1. magnesium metagermanate [C2/m], -0.75% axial strain in the [100] direction: PBE lattice constant a 12.78 Å, lattice constant b 3.072 Å, lattice constant c 5.854 Å, density 4.277 g/cm³, mean distance to the nearest neighbour 1.821 Å, shortest distance from Ge to its first shell of neighbours 1.732 Å [experimental value: unstrained MgGeO3 (ilmenite, R-3): density 4.97 g/cm³]
2. Fe2CoNi [I-4m2]: PET-OMat-S (machine-learned potential) bulk modulus 163 GPa